{"compound": "Ga-Zn-O in the amorphous phase (Ga:Zn at. ratio 1:1)", "system": "O atom (bonded to 1 Ga and 2 Zn; 2.82 Å from the defect) at an O vacancy holding two H (charge 0; as two H on metals; the missing O was bonded to 2 Ga and 1 Zn; nearest metals Ga at 1.8 Å, Zn at 2.0 Å, Zn at 3.0 Å, Zn at 3.1 Å and Ga at 3.2 Å)", "method": "HSE06 on r2SCAN geometries", "remark": "such values missed their lab check; a learned potential made the glass; includes a lasting rearrangement of the glass", "¹⁷O C_Q [MHz]": 4.26}
{"compound": "interstitial H at the Σ5 (310)[001] symmetric tilt grain boundary in fcc Cu", "system": "one H atom per 0.20 nm² of boundary, pulled along its normal at 0 K with the lateral lattice held, 40-site bicrystal 3.6 Å across at its narrowest with boundaries 12 Å apart, strain counted from the clean bicrystal's length, tension positive", "method": "RPBE", "remark": "not fully relaxed", "normal stress at 14.25% strain [GPa]": 7.5, "normal stress at 15% strain [GPa]": 7.3}
{"compound": "Co", "space_group": "P63/mmc", "system": "under a constant hydrostatic tension of 2 GPa, in shear on (0001) along [1-100], other stresses relaxed, stress and strain counted from the hydrostatic state", "method": "DFT (PBEsol)", "remark": "not checked against measurements", "theoretical strength in shear τth (first local maximum of the Cauchy stress) [GPa]": 7.61, "critical engineering shear strain at the stress peak [%]": 9.3}
{"compound": "H-covered GaP(001)-2×2", "system": "reaction GaCl3(g) + H* → GaCl2* + HCl(g) (exchange with a surface group; the molecule's Cl atom bonds to the surface group's H atom, and the rest of the molecule stays on the surface) at a surface P atom, one H on each dimer, 1.18 nm² cell", "method": "rev-vdW-DF2//r2SCAN+rVV10", "remark": "not checked against measurements; no saddle was found", "activation energy Ea measured from the adsorbed state [eV]": 1.94}
{"compound": "H2* dissociation to 2 H* on CoAl(110) (Al/Co termination, 7.7 CH3/nm² precoverage)", "system": "0.91 nm² cell", "method": "rev-vdW-DF2", "remark": "this method missed its lab check on clean surfaces' barriers; the clean surface's value is doubtful; it binds differently on the clean surface", "transition-state energy relative to that on the clean surface, both referenced to the gas phase [eV]": 1.10}
{"compound": "rutile GeO2", "system": "Cu replacing Ge, charge +1, spin 2, about C2v symmetry, nucleus: O with 3 Ge at 1.87 to 1.90 Å, 4.34 Å from the atom with the most spin, mean of 2 alike", "method": "HSE06 hybrid DFT", "isotropic ¹⁷O hyperfine constant A_iso [MHz]": -1.63, "anisotropic ¹⁷O hyperfine coupling constant b (A∥ = a + 2b) [MHz]": -0.84, "nuclear quadrupole coupling constant of ¹⁷O [MHz]": 8.15, "asymmetry parameter of the electric-field-gradient (EFG) tensor": 0.12, "Voronoi spin population of the atom [electrons]": 0.017, "s contribution to the site's PAW-sphere spin magnetisation [electrons]": 0.001}
{"compound": "GaSb", "system": "Sb vacancy defect, in its lowest form at each charge", "method": "HSE06 hybrid DFT", "remark": "not checked against measurements", "ΔE_form at ε_vol = -1.5% (hydrostatic), q = +1, EF at VBM [meV]": -61, "ΔE_form at ε_vol = +1.5% (hydrostatic), q = +1, EF at VBM [meV]": 44, "strain-induced change in formation energy of the defect in charge state +1 with the Fermi level at the valence band maximum, most favourable orientation, (001) biaxial strain of -2% [meV]": -180, "strain-induced change in formation energy of the defect in charge state +1 with the Fermi level at the valence band maximum, most favourable orientation, (001) biaxial strain of +2% [meV]": 118, "change in defect formation energy at -1% strain under uniaxial stress along [110] for charge state +1, most favorable orientation, Fermi level at the VBM [meV]": -56, "change in defect formation energy at +1% strain under uniaxial stress along [110] for charge state +1, most favorable orientation, Fermi level at the VBM [meV]": 14}
{"compound": "Sb_Si at the coincidence interface of tetragonal MoSi2(110) with elemental Ti(0001)", "system": "most stable site, one solute atom per 0.71 nm², matched at 4:9 surface cells, rotated by 0.1°, Ti strained by 2.8% and 2.5%", "method": "r2SCAN meta-GGA", "remark": "an idealized interface, with no sites tried inside the Ti; a lower structure may exist; a lower, rearranged form isn't counted", "shortest Sb–Mo interatomic distance involving the solute [angstrom]": 2.66, "shortest Sb–Si interatomic distance involving the solute [angstrom]": 2.73, "shortest Sb–Ti interatomic distance involving the solute [angstrom]": 2.74, "Voronoi cell volume of the Sb solute [Å3]": 15.8}